rutile nickel fluoride in P4_2/mnm by DFT-PBE (remark: in its own antiferromagnetic order) → net magnetization 0.00 μ_B/atom